Pd$_2$NiAu (space group P4/mmm), (110) face, film thickness 5.9 Å by r2SCAN+rVV10 => magnetic moment 0.4 μB per atom
copper(II) chromate (CuCrO$_4$) (space group Cmcm) by optB88-vdW => magnetic moment 0.2 μB per atom
Mn$_3$Sn$_2$ (space group R$\bar{3}$m), (10$\bar{1}$1) face, film thickness 4.5 Å by DFT-PBEsol (remark: not the ground state; doubtful: the cells may be in different spin or electronic states, so their differences needn't come from the stated change) => magnetic moment 0.3 μB per atom
BaLaFeO$_4$ (space group I4mm), (100) face, film thickness 5.6 Å by hybrid DFT (HSE06) => magnetic moment 0.7 μB per atom
PtNi2Cu3 (space group Cm), (010) surface, 3.9 Å film by HSE03 (remark: doubtful) => magnetic moment 0.3 μB per atom
AlVO3 (space group C2/m) by WC => magnetic moment 0.4 μB per atom
K2NiCl5 (space group I4mm) by PBEsol+SOC => magnetic moment 0.1 μB per atom
CaMnCl4 (space group P2/m), sheet, 1L by BEEF-vdW => magnetic moment 0.8 μB per atom
cobalt (Co) (space group P6/mmm), (0001) face, film thickness 6.4 Å by hybrid DFT (HSE06) (remark: doubtful: the run may have ended in a false, metastable or unconverged electronic or spin state) => magnetic moment 2.0 μB per atom
NiBi$_2$O$_6$ (space group P4$_2$/mnm) by DFT (LDA) (remark: doubtful) => magnetic moment 0.1 μB per atom
Fe4IrAl5 (space group P4/mmm), (110) surface, 8.2 Å film by DFT-PBEsol => magnetic moment 0.5 μB per atom
wurtzite manganese telluride (space group P6$_3$mc) by DFT (r2SCAN) (remark: not the ground state) => magnetic moment 2.5 μB per atom
Co$_2$Pt$_3$Ni$_4$ (space group C2/m), (001) face, film thickness 11.1 Å by HISS => magnetic moment 1.1 μB per atom
FrRbMnF6 (space group F-43m), (110) surface, 6.3 Å film by r2SCAN+rVV10 => magnetic moment 0.3 μB per atom
Co$_2$Ni$_2$Ru$_3$ (space group Cm) by DFT-PBEsol => magnetic moment 0.3 μB per atom
FeIr$_2$Ga$_4$ (space group C2/m) by DFT-PBEsol => magnetic moment 0.3 μB per atom
Zr4CoAg (space group P4/mmm) by vdW-DF-C09 => magnetic moment 0.0 μB per atom
Sc$_3$Ir$_2$Co (space group Cmmm), (010) face, film thickness 13.4 Å by DFT-PBEsol => magnetic moment 0.0 μB per atom
MnCo4 (space group I4/m), (110) surface, 3.9 Å film by BEEF-vdW => magnetic moment 2.2 μB per atom
Hf$_2$TiIrO$_8$ (space group Cmm2), (100) face, film thickness 10.0 Å by DFT (r2SCAN) => magnetic moment 0.1 μB per atom
MnRhNiAl (space group F$\bar{4}$3m), (110) face, film thickness 8.3 Å by DFT (r2SCAN) => magnetic moment 1.1 μB per atom
PrRh2Si2 (space group No. 139) by DFT-PBEsol => magnetic moment 0.4 μB per atom
IrRh$_2$CoAl$_4$ (space group R$\bar{3}$m), (10$\bar{1}$0) face, film thickness 6.0 Å by hybrid DFT (HSE06) => magnetic moment 0.2 μB per atom
MnTiO3 (space group Pnma) by DFT (r2SCAN) (remark: not the ground state) => magnetic moment 1.0 μB per atom